Formula; Space group; Functional; Result
BaYCuS3; Cmcm; the study of doping limits (r2SCAN+rVV10, against HSE06's band edges); "n-type doping limit below the conduction band minimum 0.32 eV; p-type doping limit above the VBM -0.37 eV"
ordered ZnSiAs1.5P0.5; C2; the study of doping limits (r2SCAN, against HSE06's band edges); "n-type doping limit below the conduction band minimum 0.33 eV; p-type doping limit above the VBM -0.28 eV; higher of the two doping limits, each measured into the gap from its band edge 0.33 eV"
BiCaO6SrY; P-1; the study of doping limits (r2SCAN, against HSE06's band edges); "n-type doping limit below the conduction band minimum 1.34 eV; p-type doping limit above the VBM 2.03 eV"
barium bismuth oxide BaBi2O6; P-31m; the study of doping limits (r2SCAN, against HSE06's band edges); "n-type doping limit below the conduction band minimum -1.13 eV; p-type doping limit above the VBM 1.31 eV"
ordered In0.75Al1.25O3; Ia-3d; the study of doping limits (r2SCAN, against HSE06's band edges); "n-type doping limit below the conduction band minimum -0.49 eV; p-type doping limit above the VBM 1.20 eV; min(n-type doping limit below CBM, p-type doping limit above VBM) -0.49 eV"
cesium tin sulfide CsSnS3; P-1; the study of doping limits (r2SCAN+rVV10, against HSE06's band edges); n-type doping limit below the conduction band minimum 0.209 eV
CsSbTe2; R-3m; the study of doping limits (r2SCAN+rVV10, against HSE06's band edges); "n-type doping limit below the conduction band minimum 0.42 eV; p-type doping limit above the VBM 0.44 eV"
chalcopyrite As2MgSn; I-42d; the study of doping limits (r2SCAN, against HSE06's band edges); "n-type doping limit below the conduction band minimum -0.32 eV; p-type doping limit above the VBM 0.36 eV"
xilingolite (Bi2Pb3S6); -; the study of doping limits (r2SCAN+rVV10, against HSE06's band edges); "n-type doping limit below the conduction band minimum 0.02 eV; p-type doping limit above the VBM 0.45 eV"
changchengite (BiIrS); -; the study of doping limits (r2SCAN, against HSE06's band edges); "n-type doping limit below the conduction band minimum -0.11 eV; p-type doping limit above the VBM -0.66 eV; higher of the two doping limits, each measured into the gap from its band edge -0.11 eV"
O5SeY2; P21/c; the study of doping limits (r2SCAN, against HSE06's band edges); n-type doping limit below the conduction band minimum 2.42 eV
Br2Ca2O5Ti2; I4/mmm; the study of doping limits (r2SCAN+rVV10, against HSE06's band edges); "n-type doping limit below the conduction band minimum -0.25 eV; p-type doping limit above the VBM 1.34 eV"